pristine β-Si3N4(0001), C atom (bonded to O and Co, and to N of the surface; one of 2 alike) of intact adsorbed CoCp(CO)2, coverage 0.67 per nm²
functional: r²SCAN on r²SCAN+rVV10 geometries
remark: the surface is metastable, as it has a lower form
C Bader charge (ground state): 1.05 e

bare Ge(100), with buckled dimers (p(2×2)), C atom (bonded to O, and to Ge of the surface) of intact adsorbed CO, coverage 0.78 per nm²
functional: r²SCAN on r²SCAN+rVV10 geometries
C Bader charge (ground state): 0.91 e

pristine β-Ga2O3(010), C atom (in C4H12NSi; bonded to 3 H and N; 2.5 Å above the adsorbate-free surface's top heavy atom) of reacted SiMe2(NMe2)2 (split into C4H12NSi (on Ga and O) and C2H6N (on Ga)), coverage 0.73 per nm²
functional: r²SCAN on r²SCAN+rVV10 geometries
remark: the surface is metastable, as it has a lower form; other products may be lower
C Bader charge (ground state): 0.27 e
Bader charge on core-ionised C, counting the hole's positive charge: -0.80 e
Bader electrons gained by the adsorbate upon core-hole creation (overestimates the charge transfer): 0.14

TiN(100) (clean surface), C atom (bonded to 2 H, O and C; one of 4 alike) of intact adsorbed Si(OEt)4, coverage 0.86 per nm²
functional: r²SCAN on r²SCAN+rVV10 geometries
C Bader charge (ground state): 0.55 e
full span of initial-state C 1s XPS shifts within the set of like atoms (highest − lowest): 0.31 eV

amorphous SiO2 with 2.1 OSiMe3 and 2.1 OH per nm², C atom (in C7H6O; bonded to 3 C) of reacted benzaldehyde (turned into C8H9O (with CH3 from the slab, on Si)), coverage 0.69 per nm²
functional: r²SCAN on r²SCAN+rVV10 geometries
remark: one small patch, and a learned potential made the glass; the surface is metastable, as it has a lower form; other products may be lower
C Bader charge (ground state): -0.06 e
Bader charge on core-ionised C, counting the hole's positive charge: -1.23 e
Bader electrons gained by the adsorbate upon core-hole creation (overestimates the charge transfer): 0.19

hydroxylated monoclinic HfO2(-111), with 2.3 terminal OH and 2.3 bridging OH per nm², C atom (in C6H18N3Sn; bonded to 3 H and N; one of 6 alike) of the adsorbed product of the step O-H* + Sn(NMe2)4 → O-Sn(NMe2)3* + HNMe2, coverage 0.76 per nm²
functional: r²SCAN on r²SCAN+rVV10 geometries
remark: the product may have lower forms
C Bader charge (ground state): 0.33 e
Bader charge on core-ionised C, counting the hole's positive charge: -0.82 e
Bader electrons gained by the adsorbate upon core-hole creation (overestimates the charge transfer): 0.15
full span of initial-state C 1s XPS shifts within the set of like atoms (highest − lowest): 0.39 eV

ZrO2(-111) (monoclinic, hydroxylated, bridging OH at 4.5 nm⁻²), C atom (bonded to 3 H and O) of intact adsorbed Hf(MeCp)2Me(OMe), coverage 0.75 per nm²
functional: r²SCAN on r²SCAN+rVV10 geometries
C Bader charge (ground state): 0.49 e
Bader charge on core-ionised C, counting the hole's positive charge: -0.58 e
Bader electrons gained by the adsorbate upon core-hole creation (overestimates the charge transfer): 0.13

hydroxylated anatase TiO2(001) surface (4.7 terminal OH/nm²), C atom (bonded to 3 H and C) of intact adsorbed MeCHO, coverage 0.78 per nm²
functional: r²SCAN on r²SCAN+rVV10 geometries
remark: the real surface's full reconstruction is left out; at best metastable, as a reacted form is lower
C Bader charge (ground state): 0.04 e
Bader charge on core-ionised C, counting the hole's positive charge: -1.17 e
Bader electrons gained by the adsorbate upon core-hole creation (overestimates the charge transfer): 0.12

4H-SiC in P63mc, As on Si's site next to Mg on Si's site, 4H polytype, charge -1, on the Si site with 4 C at 1.88 to 1.89 Å
functional: r2SCAN
QTAIM charge of a single C atom 1.2 Å away from the defect centre: -2.22 e
average net Bader charge of 2 carbon atoms at a distance of 2.5 Å from the defect centre: -2.26 e
average net Bader charge of 2 carbon atoms at a distance of 2.6 Å from the defect centre: -2.75 e
average net Bader charge of 2 silicon atoms at a distance of 2.7 Å from the defect centre: 2.75 e
QTAIM charge of a single C atom 3.3 Å away from the defect centre: -2.29 e
QTAIM charge of a single Si atom 3.4 Å away from the defect centre: 2.74 e

MgO(100) (clean surface), C atom (bonded to 3 H and C; one of 4 alike) of intact adsorbed SiH2(NEt2)2, coverage 0.57 per nm²
functional: r²SCAN on r²SCAN+rVV10 geometries
C Bader charge (ground state): 0.00 e
Bader charge on core-ionised C, counting the hole's positive charge: -1.10 e
Bader electrons gained by the adsorbate upon core-hole creation (overestimates the charge transfer): 0.10
full span of initial-state C 1s XPS shifts within the set of like atoms (highest − lowest): 0.07 eV

one additional C atom incorporated in an amorphous TiSi matrix, in one cell, at the most stable site, with nearby atoms Ti 2.06, Ti 2.10, Ti 2.13, Ti 2.19, Ti 2.19, Ti 2.21 Å away
functional: r2SCAN
remark: a most stable site has a host atom moved to another place, and a lower one may have been missed; a learned potential made the glass
Bader effective charge of C: -1.93 e
estimated partial volume per C atom: 5.8 Å³
largest shift in a host atom's position (one silicon atom): 3.35 Å

2×1-reconstructed Si(100) slab with both atoms of every dimer singly Br-terminated, C atom (in CH3; bonded to 3 H, and to Si of the surface) of reacted AlMe2Cl (split into CH3AlBrCl (with Br from the slab, with no bond to the surface) and CH3 (on Si)), coverage 0.85 per nm²
functional: r²SCAN on r²SCAN+rVV10 geometries
remark: other products may be lower
C Bader charge (ground state): -0.69 e
Bader charge on core-ionised C, counting the hole's positive charge: -1.44 e
Bader electrons gained by the adsorbate upon core-hole creation (overestimates the charge transfer): 0.31